DFT results

With r2SCAN+rVV10, we obtain for tetragonal (P42/nmc) HfO2 with La on 6.25% of the cation sites and compensating vacancies on 1.56% of the O sites (clamped to the polar phase's (111) plane at -1% biaxial strain, in its own lowest orientation, one quasi-random Hf30La2O63 cell) (remark: not checked against measurements; the tetragonal cell is distorted, and is tetragonal only on average) a mean optical permittivity of 4.72.

Calculations on (100)-(2×1) Si0.5Ge0.5 with a single H on each dimer atom, after trading 0.8 H per nm² for F (cell area 1.23 nm²) with HSE06//r2SCAN+rVV10 (remark: one random arrangement of the alloy; r2SCAN+rVV10 missed its lab check on level shifts) yield a highest occupied level of the slab's upper half (relative to vacuum) of -5.43 eV and a lowest unoccupied level of the slab's upper half (relative to vacuum) of -3.62 eV.

Calculations on Hf0.5Zr0.5O2, polar orthorhombic Pca21 structure, O sublattice 1.56% vacant with no charge compensation (zero stress, single Hf16Zr16O63 SQS, single domain, axis 1 ∥ long axis, axis 3 ∥ P (fluorite reference)) with hybrid DFT (HSE06) (remark: not checked against measurements) yield a piezoelectric constant e33 of -1.48 C/m², a piezoelectric constant e31 of -1.81 C/m², a piezoelectric constant e32 of -1.56 C/m², a piezoelectric constant e15 of -0.29 C/m² and a piezoelectric constant e24 of 0.59 C/m².

Calculations on an isolated Cr⁰–Sn⁰ atom pair (state: lowest found, energy reference: free atoms) with scalar-relativistic CCSD(T) (remark: not checked against measurements; less sure, as one determinant describes the pair poorly) yield an interaction energy (1.3 Å apart) of 46.92 eV.

Calculations on hydrogen at the Σ9 (114)[1-10] symmetric tilt grain boundary in fcc rhodium (one impurity atom per 1.23 nm²) with RPBE (remark: only its sign in r2SCAN was checked against measurements; the fracture surfaces are metastable) yield a Rice-Wang change in the work of separation per solute atom (negative if embrittling) (solute at its most stable site on either fracture surface) of -0.65 eV.

Calculations on an isolated Ag⁰–Cd⁰ atom pair (state: lowest found, energy reference: free atoms) with scalar-relativistic PBE0 (remark: not checked against measurements) yield an interaction energy (0.35 Å apart) of 8721.8 eV, an interaction energy (0.4 Å apart) of 6004.4 eV, an interaction energy (0.45 Å apart) of 4328.8 eV, an interaction energy (0.5 Å apart) of 3218.2 eV, an interaction energy (0.6 Å apart) of 1836.8 eV and an interaction energy (0.7 Å apart) of 1049.0 eV.

Calculations on cubic ZrZn22 [Fd-3m] with rev-vdW-DF2 yield a shortest Zn-Zn distance of 2.493 Å and a shortest Zn-Zr distance of 3.002 Å.

Calculations on Co on Ga's site in InGaZnO4 [P2/m] (with its cations ordered, net spin 4 μB at charge 0 and 3 μB at charge -1) with DFT (r2SCAN) (remark: such energies were too low in their lab check) yield a vertical photoionization energy (electron release from charge -1) of 1.08 eV and a vertical emission energy if radiative (hole capture at charge -1) of 0.72 eV.

Calculations on TaBr5 adsorbed on hydroxylated α-Al2O3(0001), with 15.3 bridging OH per nm² (coverage 0.73 per nm², reacted: TaOHBr5 (with OH from the surface, unbound)) with RPBE-D3//r2SCAN+rVV10 (remark: not checked against measurements; other products may be lower) yield a reactive adsorption energy from the gas (negative if exothermic) of -1.34 eV.

With DFT (r2SCAN), we obtain for the (Si_Al + N_i) complex in wurtzite AlN (charge 0, atom: N with 1 N at 1.47 Å, 1 Si at 1.65 Å and 3 Al at 2.02 to 2.15 Å, part of the defect) a Bader charge of N (ground state) of -1.64 e and a change in the Bader charge of N (from the perfect crystal) of 0.76 e.

With B2GP-PLYP-D3(BJ)//ωB97X-D3(BJ), we obtain for the gas-phase ion-pair dissociation e⁻ + MnBr(CO)3 → Mn(CO)3⁺ + Br⁻ + e⁻ (remark: not checked against measurements) a thermochemical threshold energy at 0 K of 7.62 eV.

Calculations on Nb(110) with one Nb atom 4.6 Å below the surface replaced by Br with r2SCAN+rVV10 on rescaled rev-vdW-DF2 geometries (remark: the same calculation in rev-vdW-DF2 missed its lab check on pure metals) yield a substitution energy (Br taken from gaseous HBr minus ½ H2, Nb returned to solid Nb) of 1.57 eV.

With r2SCAN-D4//ωB97X-D3(BJ), we obtain for the gas-phase dissociative electron attachment e⁻ + IrCp(CNMe) → IrCp + CNMe⁻ (as loosely held pieces) (CNMe: methyl isocyanide) (remark: not checked against measurements; a ground state's spin is unsure) a thermochemical threshold energy at 0 K of 3.33 eV.

With PBEsol on r2SCAN+rVV10 geometries, we obtain for a substrate-free ZrO2 film 8 cation layers thick, cut parallel to the (110) plane of the cubic Fm-3m crystal (adsorbate density 2 H2O/36 Å² on each face) (remark: not checked against measurements; the film left that phase as it relaxed, and what it became depends on the search) an excess energy per surface area (mean of both faces, relative to the crystal and free H2O at 0 K) of -0.242 J/m² and an energy relative to the bulk monoclinic (P21/c) phase and free H2O at 0 K of 74.4 meV per cation.

With rev-vdW-DF2, we obtain for the step with initial state cyclo[C(CC)CHCHCHCH]* and final state CHCHCHCHCCC* on Mo (110) (remark: this method missed its lab check) an activation barrier from the adsorbed reactant of 0.93 eV.

With ωB97M-V/SMD//B3LYP-D4, we obtain for the transition state in the aqueous cleavage of the Si-O bond of Si(CH3)2(OSi(CH3)3)-OSi(CH3)3 by acid hydrolysis with H3O⁺ (3 further explicit waters, etchant at 1 mol/L, direct path with no adduct; at this point: Si-O forms, Si-O breaks and H transfer) (remark: the vibrations don't confirm a saddle) a Si-O Wiberg bond order (bond to the leaving group) of 0.11, an intrinsic atomic orbital charge on the central Si of 1.66 e, an intrinsic atomic orbital charge on the leaving O of -0.87 e and a Si-O Wiberg bond order (forming bond) of 0.50.

Calculations on one Fe atom on a free-standing trigonal-prismatic (1H) NbS2 monolayer missing one S atom from its upper face with rev-vdW-DF2 (remark: the same calculation in r2SCAN+rVV10 missed its lab check) yield a binding energy (at its deepest site, against the free atom, positive if bound) of 4.34 eV, an energy relative to the free atom (at the transition state for passing through) of -2.61 eV, an energy relative to bulk Fe (at its deepest site) of 0.69 eV, an energy relative to bulk Fe (at the transition state for passing through) of 2.42 eV, an energy relative to an adatom on the pristine sheet (at its deepest site) of 0.36 eV and an energy relative to an adatom on the pristine sheet (at the transition state for passing through) of 2.10 eV.

Calculations on an isolated C⁰–Ti⁰ atom pair (lowest electronic state found, interaction energy divided by the bare nuclear Coulomb repulsion) with scalar-relativistic r2SCAN (remark: not checked against measurements; r2SCAN's free Ti atom has a configuration that isn't the lowest in CCSD(T)) yield a screening function (0.6 Å apart) of 0.0609, a screening function (0.7 Å apart) of 0.0391, a screening function (0.8 Å apart) of 0.0246, a screening function (0.9 Å apart) of 0.0150, a screening function (1 Å apart) of 0.00864 and a screening function (1.1 Å apart) of 0.00429.

With LC-ωPBE-D3(BJ)/SMD//B3LYP-D4, we obtain for the aqueous cleavage of the Si-N bond of Si(OH)3-NHSiF3 (a cluster model of silicon nitride) by HF2⁻ (3 further explicit waters, etchant at 1 mol/L, associative path) (remark: this method missed its lab check; the change with temperature is unreliable; a lower path may exist; ωB97M-V's Si-N barriers are far below those from measured etch rates) a log10 of the Eyring rate per bond in s⁻¹ (80 °C, 1 mol/L of etchant) of -0.2.

With r2SCAN ΔSCF on r2SCAN+rVV10 geometries, we obtain for an N atom (bonded to 2 C and Hf) of intact adsorbed Hf(NMe2)4 on bare TiN(100) (coverage 0.86 per nm²) (remark: not checked against measurements) an initial-state part of the N 1s shift (relative to N bonded to 2 C and Hf in gaseous Hf(NMe2)4, after adding the adsorbate-free surface's work function) of 0.12 eV.

With ωB97M-V/C-PCM//B3LYP-D4, we obtain for Si(OH)2(CH3)(OSiH3) + HCl → SiCl(OH)2(CH3) + SiH3(OH) (in water) (un-ionized molecules at 1 M in pure water, without explicit solvation) (remark: checked against only a few measurements) a Gibbs energy of reaction at 25 °C of 14.5 kJ/mol.

Calculations on the (F_O + Ge_Si) complex in alpha-quartz SiO2 (charge -1, atom: Ge with 3 O at 1.79 to 1.81 Å and 1 Si at 2.50 Å, part of the defect) with PBEsol ΔSCF on r2SCAN geometries (remark: such values missed their lab check) yield a core-level Ge 2p binding-energy shift (relative to Ge on Si's site at charge 0) of -2.21 eV.

With hybrid DFT (HSE06), we obtain for a regular Si-Si bond with added F near the interface of nitrided SiO2 on Si(001) (at a depth of 1.2 Å in the Si from interface 1) (remark: one site in one model; shallow levels aren't counted) a stable charge with the Fermi level at the VBM of Si of 1 e and a stable charge with the Fermi level at the CBM of Si of -1 e.

With RPBE//rev-vdW-DF2, we obtain for the reaction Ru(CH2CHCH2)2(cod)(g) + 28 H2O(g) → Ru(s) + 14 CO2(g) + 39 H2(g) (cod: 1,5-cyclooctadiene) (remark: this method missed its lab check, putting depositions too far uphill) an electronic reaction energy of 11.14 eV, a reaction free energy with each gas at 1 bar (200 °C) of -8.53 eV, a reaction free energy with each gas at 1 bar (300 °C) of -11.18 eV and a reaction free energy with each gas at 1 bar (400 °C) of -13.94 eV.

Calculations on an O atom (bonded to 2 In and 1 Ga; 3.41 Å from the defect) at interstitial H (charge -1; as a hydroxyl; nearest metals Ga at 2.3 Å, In at 2.5 Å, In at 2.8 Å, In at 3.1 Å and In at 3.4 Å) in a-InGaO (In:Ga = 1:1) with HSE06 on r2SCAN geometries (remark: such values missed their lab check; a learned potential made the glass; metals trap two of the electrons, and in HSE06 such forms are almost never as stable as charge +1; includes a lasting rearrangement of the glass) yield a quadrupole coupling C_Q of ¹⁷O of 4.85 MHz.

Calculations on a free-standing 0.73 nm diameter [110] nanowire of Au [Fm-3m] (7 atoms per repeat, 300 K, current along the wire) with DFT (r2SCAN) (remark: not checked against measurements) yield a ballistic conductance (Fermi level shifted by -0.2 eV) of 4.99 G₀, a ballistic conductance (Fermi level shifted by -0.1 eV) of 5.00 G₀, a ballistic conductance (Fermi level shifted by +0.1 eV) of 5.61 G₀ and a ballistic conductance (Fermi level shifted by +0.2 eV) of 6.02 G₀.

Calculations on the third transition state in the aqueous cleavage of the Ge-O bond of Ge(OH)3-OSiH3 (a cluster model of SiGe's oxide) by HF (3 further explicit waters, etchant at 1 mol/L, associative path; at this point: Ge-O breaks) with B3LYP-D4/C-PCM yield a Ge-O distance (bond to the leaving group) of 2.795 Å and a magnitude of the imaginary frequency of 108 cm-1.

Calculations on a free-standing (111) film of 5 cation layers cut from polar orthorhombic (Pca21) Hf0.5Zr0.5O2 (polar axis c, Hf and Zr in alternate planes, with 1 × (O replaced by N on the positive face and H⁺ added on the negative face) per 45 Å² cell) with LDA on r2SCAN+rVV10 geometries (remark: not checked against measurements) yield a surface energy (mean of both faces, relative to the crystal and free NH3 and H2O at 0 K) of 1.70 J/m², an energy relative to the bulk monoclinic (P21/c) phase and free NH3 and H2O at 0 K of 526.1 meV per cation, an energy of the crystal that it was cut from relative to the bulk monoclinic (P21/c) phase of 43.3 meV per cation and an energy change from the bare film (per pair of charges put on the faces, taking up NH3 and giving off H2O, negative if favorable) of 0.647 eV.

With optB88-vdW//rev-vdW-DF2, we obtain for the bimolecular surface step from Al(N(CH3)2)2* + RuCl2(CO)3* to Al(N(CH3)2)2Cl* + RuCl(CO)3* on RuAl(100) terminated by Al atoms (remark: this method puts whole depositions too far uphill) a reaction energy (each species adsorbed separately) of -1.24 eV.

Calculations on the gas-phase reaction InCl3(thf) → InCl3 + THF (thf: tetrahydrofuran) with a collision-limit estimate on ωB97M(2)//PBE0-D3(BJ) (remark: not checked against measurements) yield a log10 of an upper bound on the high-pressure rate constant in s⁻¹ (200 °C) of 5.2, a log10 of an upper bound on the high-pressure rate constant in s⁻¹ (300 °C) of 7.5 and a log10 of an upper bound on the high-pressure rate constant in s⁻¹ (400 °C) of 9.0.

Calculations on the aqueous half-reaction [Cu(C2H8N2)(H2O)3]²⁺ + e⁻ ⇌ [Cu(C2H8N2)(H2O)]⁺ + 2 H2O (ligand, in any protonation state: ethylenediamine) with LC-ωPBE-D3(BJ)/SMD//B3LYP-D4 with no outer waters and a literature proton hydration energy (remark: the same calculation in ωB97M-V/SMD missed its lab check; the method's mean absolute error on like measurements is 0.44 V) yield a standard reduction potential vs SHE of 0.34 V.

Calculations on a free-standing (010) film of 10 cation layers cut from β (C2/m) Ga2O3 (indexed on a 12.2 × 3.0 × 5.8 Å cell, with 2 NH3 taken up on each face per 69 Å² cell) with PBEsol on r2SCAN+rVV10 geometries (remark: not checked against measurements) yield a surface energy (mean of both faces, relative to the crystal and free NH3 at 0 K) of 0.58 J/m², an energy relative to the bulk β (C2/m) phase and free NH3 at 0 K of 125.0 meV per cation and an energy change from the bare film (per NH3 taken up, negative if favorable) of -1.688 eV.